compound	theory	result
CHCCHC adsorbed on Ni(111)	rev-vdW-DF2	shortest bond from adsorbate C to surface Ni 1.84 Å; longest C-C bond length within the adsorbate 1.44 Å; C-H bond length within the adsorbate 1.10 Å
CNH₂ adsorbate on Ni-terminated δ-Ni₂Si(100) (lattice axes b < a < c)	rev-vdW-DF2	shortest bond from adsorbate C to surface Ni 1.88 Å; shortest bond from adsorbate C to surface Si 1.91 Å; shortest bond from adsorbate N to surface Ni 2.03 Å; C-N bond length within the adsorbate 1.42 Å; N-H bond length within the adsorbate 1.02 Å